Q: What does r2SCAN give for CoFeLa (Imma)?
A: The bulk elastic modulus is 86 GPa.

Task: estimate the diffusion Monte Carlo on cohesion (with LDA's fixed nodes) result for Sr4Ba3O7 (R-3m).
Answer: DMC cohesive energy 5.19 eV atom⁻¹

Task: estimate the r²SCAN+U result for MnCr2O4 (Fd-3m).
Answer: G 71 GPa and elastic modulus (E) 189 GPa

Task: estimate the r²SCAN+rVV10 result for In5Ir (I4/mcm).
Answer: volume per atom 22.2 A^3/atom